{"compound": "Ca2La2AlGaS8", "space_group": "Pm", "method": "SevenNet-l3i5 (machine-learned potential)", "E_f [eV atom⁻¹]": -1.7}